Calculated properties

formula  symmetry  system  method  remark  result
ordered Hf0.5Zr0.5O2  Pc, monoclinic  Si–W defect pair (Si_Hf–W_Hf), polar orthorhombic phase, Hf and Zr in alternate (001) planes, charge +1, spin 1/2, about C1 symmetry, nucleus: Si with 4 O at 1.64 to 1.69 Å, part of the defect, 4.15 Å from the atom with the most spin  r2SCAN on HSE06 geometries  -  net spin on the atom (in its Voronoi cell) 0.000 electrons
Ru(0001) surface with a 1/4 ML p(2×2) oxygen adlayer in hcp hollow sites  -  C atom (bonded to 3 H and N; C-N 1.46 Å) of intact adsorbed SiH2(NMe2)2, coverage 0.99 per nm²  r2SCAN+rVV10  at best metastable, as a reacted form is lower; a bond of the surface opens  shortest bond length C-H 1.09 Å; longest bond length C-H 1.11 Å; height above the adsorbate-free surface's top heavy atom 1.5 Å
zinc-blende Ge0.5Si0.5  -  W at the Si position, ordered model, charge -1, 1 unpaired electron, no free-carrier scattering, 1e20 defects/cm³  r2SCAN + T-matrix and Boltzmann transport  this method missed its lab check on dopants that give free carriers; leaves out scattering by the defect's spin or reorientation; the real, disordered material conducts heat much less well; the force constants are rough; sensitive to a small gap between the defect's levels  lattice thermal conductivity at 300 K (with only the defect's mass change) 42.7 W/(m K); lattice thermal conductivity at 300 K (with only the defect's force-constant change) 53.5 W/(m K)
V_O near the orthorhombic HfO2(100)/amorphous SiO2 interface  -  1.9 Å into the amorphous SiO2 from interface 1, at a site bonded to 2 Si  TASK  one site in one model; a metastable level in HSE06; the defect moves or rebonds away from this site; not converged with the cell's size; the same calculation in HSE06 missed its lab check  transition level above valence band of orthorhombic HfO2 (+2/+1) 3.85 eV
a shorted capacitor of wurtzite Al0.67Sc0.33N (0001) between Pt(111) electrodes  -  8 cation planes thick, ordered alloy with zigzag chains of the rarer cation, fcc Pt strained to fit the film, abrupt single-domain model, with Al in place of the metal of the electrode's first plane at its top interface, polarized toward the top interface  PBEsol with a finer k-mesh on r2SCAN+rVV10 geometries  the same calculation in HSE06 missed its lab check; an electrode reconstructed  electron barrier (interface that the polarization points away from) 1.47 eV; electron barrier (interface that the polarization points toward) 1.13 eV; hole barrier (interface that the polarization points away from) 1.24 eV; hole barrier (interface that the polarization points toward) 1.59 eV
α-cristobalite SiO2(101) surface with 4.9 single silanol groups per nm²  -  band of the bend of OH bonded to Si (mixed with the Si-O stretch of OH bonded to Si; 2 modes per cell) at the reacting site after the step O-HfI3* + H2O → O-HfI2(OH)* + HI (earlier: HfI4 binds at O-H and loses I as HI), 1.6 nm² cell  r2SCAN+rVV10  the product may have lower forms  share of the named motion in the band 63 %
reactant complex of the gas-phase abstraction Pt(MeCp)(CH3)3 + O → Pt(MeCp)(CH2)(CH3)2 + OH  -  triplet  ωB97M-V//ωB97X-D3(BJ)  not checked against measurements  enthalpy at 298 K relative to the separated reactants -48.0 kJ/mol
Ti6/Pt(111)  -  unreacted with the surface  r2SCAN+rVV10  this method missed its lab check; a larger cell may hold a lower, longer shape; rests on an intact structure that is metastable against reacting with the surface; the heaped form may be barely stable, or a saddle  energy of the heaped or upright form less the flat-lying form 2.39 eV
polar orthorhombic (Pca21) Hf0.5Zr0.5O2 with Y on 3.12% of the cation sites and P on 3.12% of the cation sites  -  stress-free, one quasi-random Hf15Zr15YPO64 cell, single domain, axis 1 the long one and 3 along the polarization as counted from fluorite  r2SCAN+rVV10  -  clamped-ion piezoelectric constant e33 0.58 C/m²; internal-strain part of the piezoelectric constant e33 -1.91 C/m²; clamped-ion elastic constant C33 432 GPa
rutile germanium dioxide  -  C at the O position  DD-RSH-CAM  -  highest stable charge 6 e
aqueous cleavage of the Si-O bond of Si(OH)2F-OH by HF2⁻ with NH4⁺  -  3 further explicit waters, etchant at 1 mol/L, its parts already together, associative path  PBE0-D3(BJ)/SMD//B3LYP-D4  this method missed its lab check; in ωB97M-V/SMD it lies below a neighboring minimum, so is no barrier from that side  Gibbs energy of the second transition state relative to the separated reactants (H transfer, 25 °C) 13.1 kJ/mol
titanium carbide  Fm-3m, cubic  vacancy-assisted Ir migration, on Ti's site, paired with a vacancy of Ti  PBEsol on r2SCAN geometries  not checked against measurements  solute-vacancy binding energy (positive if they attract) 0.86 eV
antiparallel bilayer of GaSe-type AlSe in AbbA AccA stacking  -  sites lettered from the bottom, anions in capitals  HSE06-D3(BJ) on r2SCAN+rVV10 geometries  not checked against measurements; sensitive to the layer spacing, which this method didn't relax  energy relative to AbbA BaaB stacking 89.51 meV per unit cell
near-interface Si dangling bond (three N neighbours) with an extra Cl, Si3N4 on polar-face Al0.25Ga0.75N  -  5.1 Å into the amorphous Si3N4 from interface 2, the N face, (000-1), of Al0.25Ga0.75N against Si3N4  HISS  one site in one model; the site was built around H, so may be tight; a lower structure may be missing; not checked against measurements  passivation reaction energy (negative if exothermic) exchanging atoms with Cl2 molecules (Fermi level at mid-gap of Al0.25Ga0.75N) -2.55 eV; passivation reaction energy (negative if exothermic) from HCl, releasing 1/2 H2 (Fermi level at mid-gap of Al0.25Ga0.75N) -1.53 eV
amorphous gallium zinc oxide with an atomic Ga:Zn ratio of 1:5  -  Zn atom (bonded to 5 O; 2.86 Å from the defect) at interstitial H (charge +1; as a hydroxyl; nearest metals Ga at 2.5 Å, Zn at 2.6 Å, Zn at 2.9 Å, Zn at 2.9 Å and Zn at 3.0 Å)  HSE06 on r2SCAN geometries  such values missed their lab check; a learned potential made the glass; the sign means little, as η is near 1  quadrupole coupling C_Q of ⁶⁷Zn -16.6 MHz
gas-phase dissociation BCl2(iPr-amd) → BCl2 + iPr-amd  -  iPr-amd: N,N'-diisopropylacetamidinato  PBE0-D3(BJ)//ωB97X-D3(BJ)  not checked against measurements  bond dissociation energy at 0 K 5.32 eV
Ho-doped tetragonal (P42/nmc) Hf0.5Zr0.5O2 with Ho on 6.25% of cation sites and compensating vacancies on 1.56% of O sites  -  stress-free, one quasi-random Hf15Zr15Ho2O63 cell  DFT (PBEsol)  the same calculation in r2SCAN+rVV10 missed its lab check  energy relative to the polar Pca21 phase 18.3 meV per formula unit
CH2OH adsorbed on Ir(111) with an O precoverage of 9.7 nm⁻²  -  1.03 nm² cell  rev-vdW-DF2  the layer rearranges into a higher form than its reference, and a lower one may exist; the search may have missed a lower arrangement of the layer  shortest bond from adsorbate C to surface Ir 2.19 Å; C-H bond length within the adsorbate 1.10 Å; C-O bond length within the adsorbate 1.38 Å; O-H bond length within the adsorbate 0.98 Å
dimolybdenum carbide  Pbcn, orthorhombic  ζ-Fe2N-type structure, axes a < c < b, in shear on (010) along [100], other stresses relaxed  DFT (r2SCAN)  past the first instability in r2SCAN  distance between the Mo-C neighbours that the load stretches most (at 17.5% shear strain) 2.278 Å; distance between the Mo-C neighbours that the load stretches most (at 21% shear strain) 2.327 Å; distance between the Mo-C neighbours that the load stretches most (at 24.5% shear strain) 2.359 Å; distance between the Mo-C neighbours that the load stretches most (at 28% shear strain) 2.361 Å
amorphous phase of In-Ga-Zn-O with 2:3:1 cation stoichiometry  -  O atom (bonded to 3 In and 1 Zn at 1.95 to 2.21 Å), defect-free, quenched sample 4  HSE06 on r2SCAN geometries  such values missed their lab check; a learned potential made the glass  quadrupole coupling C_Q of ¹⁷O -1.37 MHz
zinc-blende InP  F-43m  N on P's site next to a vacancy of P, charge +1, atom: In with 1 N at 2.18 Å and 2 P at 2.53 to 2.54 Å, 2.2 Å from the defect  HSE06 ΔSCF on r2SCAN geometries  such values missed their lab check, which had only other elements; one k-point can split like atoms by about 0.3 eV  core-level In 3d binding-energy shift (relative to the perfect crystal) 0.98 eV
perovskite BaTiO3 with 1 Zn for Ti and 2 Nb for Ti in 8 formula units  -  lowest arrangement found, stress-free, space group Cm, pseudocubic axes a ≤ b ≤ c  DFT (PBEsol)  not checked against measurements  lattice constant a 4.016 Å; lattice constant b 4.028 Å; lattice constant c 4.028 Å; volume per formula unit 65.17 Å³; mean bond angle at the anions that join octahedra 174.0 degrees; largest deviation of a cell angle from 90° 0.1 degrees
amorphous indium gallium oxide with an atomic In:Ga ratio of 1:5  -  Ga atom (bonded to 5 O; 3.74 Å from the defect) at interstitial H (charge -1; as a hydroxyl; nearest metals Ga at 2.6 Å, In at 2.7 Å, Ga at 2.8 Å, Ga at 2.9 Å and Ga at 3.2 Å)  DFT (r2SCAN)  such values missed their lab check; a learned potential made the glass; metals trap two of the electrons, and in HSE06 such forms are almost never as stable as charge +1; includes a lasting rearrangement of the glass  quadrupole coupling C_Q of ⁷¹Ga 15.7 MHz; field-gradient asymmetry η 0.27
luzonite-type Ga0.75Al0.25As  -  Li at the Ga position, an ordered alloy, with the pure elements as reservoirs  hybrid DFT (HSE06)  not checked against measurements  formation energy with Fermi level in mid gap 0.89 eV; most stable charge with Fermi level in mid gap -2 e; formation energy with Fermi level at valence band top (charge 0) 1.90 eV; formation energy with Fermi level at valence band top (charge -1) 2.05 eV; formation energy with Fermi level at valence band top (charge -2) 2.56 eV